DFT results

crystal & symmetry & case & method & remark & result \\
\hline
tungsten sulfoselenide & P$\bar{3}$m1 & $\mathrm{F_{Se}}$ defect & r2SCAN+rVV10 with HSE06 band edges & - & emission FWHM at room temperature for electron capture in charge state +1 0.34 eV \\
1T-hafnium disulphide & - & $\mathrm{V_{Hf}}$ defect & r2SCAN+rVV10 with HSE06 band edges & - & emission FWHM at room temperature for electron capture in charge state -1 0.32 eV \\
Cu2MgSiTe4 & I-42m & Ho on Cu's site & r2SCAN+rVV10 with HSE06 band edges & further charges may be stable & emission FWHM at room temperature for hole capture in charge state 0 0.31 eV \\
wakefieldite (yttrium orthovanadate) & - & $\mathrm{H_{i}}$ defect & r2SCAN with HSE06 band edges & - & emission FWHM at room temperature for hole capture in charge state 0 0.75 eV \\